First-principles data

Task: estimate the HSE result for Mg_Ti (next to 1 C) in CGaTi₃ in C2/m (1 out of 18).
Answer: substitution energy 1.26 eV

Task: estimate the optB88-vdW result for Pb_Te (site 4 of 5) in In₇Te₁₀ in R32 (1 out of 20) (remark: doubtful: it includes the strain energy of another functional's geometry).
Answer: substitution energy 1.06 eV

Task: estimate the GGA-PBEsol result for Os_Ru in EuP₂Ru₂ in I4/mmm (1 out of 10).
Answer: substitution energy 0.67 eV

Task: estimate the r²SCAN result for Sb substituting for P in LaRhP in I41md (1 in 10).
Answer: substitution energy 1.09 eV

Task: estimate the PET-OMAD-S (machine-learned potential) result for Zr_Sc in La₃ScZn₄ in P4/mmm (1 out of 4).
Answer: substitution energy 0.31 eV

Task: estimate the GGA-PBEsol result for Zr_La in CaCoLa₂O₆ in R-3 (1 out of 8).
Answer: substitution energy -0.40 eV

Q: What does PET-OMat-S (machine-learned potential) give for Mg substituting for Si (site 2 of 2) in SiO2 in P212121 (1 in 16)?
A: The substitution energy is 6.16 eV.

Task: estimate the PET-OMat-S+D3(BJ) (machine-learned potential) result for Ga_Al in rhombohedral lanthanum aluminum oxide in R-3c (1 out of 8).
Answer: substitution energy 3.38 eV

Task: estimate the r2SCAN+D3(BJ) result for Ti-site vanadium in MoSSe₃Ti in P-6m2 (1 out of 6).
Answer: substitution energy 1.13 eV

Task: estimate the HSE result for Al_Cd (site 2 of 3) in Cd₃S₃Te₂Zn₂ in Cm (1 out of 9) (remark: doubtful: it includes the strain energy of another functional's geometry).
Answer: substitution energy 0.90 eV

Q: What does LDA give for N substituting for B (next to 5 B and 1 C) in B13C2 in R-3m (1 in 52) (remark: doubtful: it includes the strain energy of another functional's geometry)?
A: The substitution energy is -0.47 eV.

Q: What does r2SCAN+D3(BJ) give for Cl_S (site 4 of 6) in S₆Sb₃Sc in P2₁/m (1 out of 24)?
A: The substitution energy is 0.22 eV.

Q: What does GGA-PBEsol give for Ge_As (site 3 of 4) in As₂GaIn₃P₂ in R3m (1 out of 12) (remark: doubtful: it relaxed to a cell whose proportions differ from the given one's by over 8%)?
A: The substitution energy is 1.14 eV.

Q: What does PET-OMat-S+D3(BJ) (machine-learned potential) give for Fe_In in CuAu-ordered copper indium sulfide (1 out of 8)?
A: The substitution energy is 0.65 eV.

Task: estimate the GGA-PBEsol result for Sb substituting for Si (4-fold site) in Mo2CoNiSi2 in R3m (1 in 8).
Answer: substitution energy 0.98 eV

Task: estimate the MS-B86bl result for Ag_Li in alpha-lithia (1 out of 32) (remark: doubtful: it includes the strain energy of another functional's geometry).
Answer: substitution energy 4.08 eV

Q: What does optB88-vdW give for Ge_Al in normal spinel nickel aluminum oxide (1 out of 16) (remark: doubtful: it includes the strain energy of another functional's geometry)?
A: The substitution energy is 5.12 eV.

Q: What does r²SCAN give for Sb_Ge in GeSc₃Te₂ in C2/c (1 out of 6)?
A: The substitution energy is -0.20 eV.

Task: estimate the PET-MAD-S 1.6 (machine-learned potential) result for Br_S (next to 1 Cd and 3 Hg) in CdHg₆MgS₈ in P-42m (1 out of 16).
Answer: substitution energy -0.49 eV

Q: What does PET-MAD-S 1.6 (machine-learned potential) give for P_As (site 1 of 3) in As₄CuGe₃ in Pmn2₁ (1 out of 16) (remark: doubtful: it relaxed to a cell whose proportions differ from the given one's by over 8%)?
A: The substitution energy is -0.10 eV.

Task: estimate the vdW-DF2 result for Zr_Hf in HfNb₂P in Cmcm (1 out of 6) (remark: doubtful: it includes the strain energy of another functional's geometry).
Answer: substitution energy -0.13 eV

Task: estimate the PBEsol+D3(BJ) result for Cd_Ga (6-fold site) in Ga₂GeO₅ in Pnnm (1 out of 8) (remark: doubtful: it includes the strain energy of another functional's geometry).
Answer: substitution energy 4.01 eV

Q: What does HSE give for Sc_Hf (8-fold site) in Hf₅Ir₃ in P6₃/mcm (1 out of 20)?
A: The substitution energy is -0.12 eV.

Q: What does MACE-MPA-0 (machine-learned potential) give for Rh substituting for Ir in Mo3Ir in Pm-3n (1 in 8)?
A: The substitution energy is 0.34 eV.